Q: What does r²SCAN give for Fe2Cr3Si2 [R3m, no. 160]?
A: The worst-axis ρ0λ is 72.9 ×10⁻¹⁶ Ω m² and the degree of transport spin polarisation is 21 %.

Task: estimate the r²SCAN result for SnRh2U2 [P4/mbm, no. 127].
Answer: worst-axis ρ0λ 35.8 ×10⁻¹⁶ Ω m²

Q: What does r²SCAN give for MoNb10 [C2/m, no. 12]?
A: The worst-axis ρ0λ is 6.96 ×10⁻¹⁶ Ω m².

Q: What does r²SCAN give for In4Rh3Ni [I4/mmm, no. 139]?
A: The worst-axis ρ0λ is 22.1 ×10⁻¹⁶ Ω m².

Q: What does r²SCAN give for BiPd14Cr [P4/mmm, no. 123]?
A: The worst-axis ρ0λ is 12.1 ×10⁻¹⁶ Ω m² and the degree of transport spin polarisation is -2 %.

Task: estimate the r²SCAN+rVV10 result for La4Se3S [Cmmm].
Answer: worst-axis ρ0λ 23.1 ×10⁻¹⁶ Ω m²

Task: estimate the r²SCAN result for NiPd12Pt3 [P4/mmm].
Answer: worst-axis ρ0λ 9.45 ×10⁻¹⁶ Ω m² and degree of transport spin polarisation 7 %

Q: What does r²SCAN give for Cu2Gd4O [I4/mmm, no. 139]?
A: The worst-axis ρ0λ is 29.9 ×10⁻¹⁶ Ω m².

Task: estimate the r²SCAN result for Ga3AgCa [Cmcm, no. 63].
Answer: worst-axis ρ0λ 16.9 ×10⁻¹⁶ Ω m²

Q: What does r²SCAN give for Ir2Ba2Si2B [C2/m, no. 12]?
A: The worst-axis ρ0λ is 67.1 ×10⁻¹⁶ Ω m².

Task: estimate the r²SCAN result for AgCu3 [Imma, no. 74].
Answer: worst-axis ρ0λ 7.83 ×10⁻¹⁶ Ω m²

Task: estimate the r²SCAN result for Pd8Ti2Y [C2/m, no. 12].
Answer: worst-axis ρ0λ 32.1 ×10⁻¹⁶ Ω m²

Q: What does r²SCAN give for Pd6Ca2BAs [Pmmn, no. 59]?
A: The worst-axis ρ0λ is 33.0 ×10⁻¹⁶ Ω m².

Q: What does r²SCAN give for Ir2Ho3Ge3 [Cmcm, no. 63]?
A: The worst-axis ρ0λ is 33.9 ×10⁻¹⁶ Ω m².

Task: estimate the r²SCAN result for AlIrCeH2 [P6_3/mmc, no. 194].
Answer: worst-axis ρ0λ 26.6 ×10⁻¹⁶ Ω m²

Q: What does r²SCAN give for AuMo4Ta5 [P4/mmm, no. 123]?
A: The worst-axis ρ0λ is 17.3 ×10⁻¹⁶ Ω m².

Q: What does r²SCAN give for Co3Fe2 [C2/m, no. 12]?
A: The worst-axis ρ0λ is 7.98 ×10⁻¹⁶ Ω m² and the degree of transport spin polarisation is 62 %.

Task: estimate the r²SCAN result for Ru6Nb5Ta [Cmmm, no. 65].
Answer: worst-axis ρ0λ 9.16 ×10⁻¹⁶ Ω m²

Task: estimate the r²SCAN result for BiPtMg4 [C2/c, no. 15].
Answer: worst-axis ρ0λ 29.4 ×10⁻¹⁶ Ω m²

Task: estimate the r²SCAN result for Ti2Ge3Si [Pmma].
Answer: worst-axis ρ0λ 53.6 ×10⁻¹⁶ Ω m²

Q: What does r²SCAN give for Sr3Pd3Si [C2/m]?
A: The worst-axis ρ0λ is 62.3 ×10⁻¹⁶ Ω m².

Task: estimate the r²SCAN result for PtV3O9 [C2/c].
Answer: worst-axis ρ0λ 178 ×10⁻¹⁶ Ω m² and degree of transport spin polarisation 64 %

Q: What does r²SCAN give for SrNb5O8 [P4/m]?
A: The worst-axis ρ0λ is 45.2 ×10⁻¹⁶ Ω m².

Q: What does r²SCAN give for Ti3WMn2 [P4/mmm]?
A: The worst-axis ρ0λ is 43.5 ×10⁻¹⁶ Ω m².

Task: estimate the r²SCAN+rVV10 result for Ba2SnBiAs [P21/m].
Answer: worst-axis ρ0λ 980 ×10⁻¹⁶ Ω m²

Q: What does r²SCAN give for Al3Au4MgLa2 [P-4m2, no. 115]?
A: The worst-axis ρ0λ is 36.9 ×10⁻¹⁶ Ω m².

Task: estimate the r²SCAN result for GaPd8V2 [C2/m, no. 12].
Answer: worst-axis ρ0λ 24.9 ×10⁻¹⁶ Ω m²

Q: What does r²SCAN give for BaGeSi [Pmmm, no. 47]?
A: The worst-axis ρ0λ is 42.5 ×10⁻¹⁶ Ω m².

Task: estimate the r²SCAN result for Mg2ZnSn [P4/mmm].
Answer: worst-axis ρ0λ 10.2 ×10⁻¹⁶ Ω m²

Task: estimate the r²SCAN result for WMo2MnB4 [Amm2].
Answer: worst-axis ρ0λ 12.8 ×10⁻¹⁶ Ω m² and degree of transport spin polarisation -19 %

Q: What does r²SCAN give for AlFeMn2 [Imm2, no. 44]?
A: The worst-axis ρ0λ is 61.8 ×10⁻¹⁶ Ω m².

Task: estimate the r²SCAN result for Ag5Pt [Cm, no. 8].
Answer: worst-axis ρ0λ 12.8 ×10⁻¹⁶ Ω m²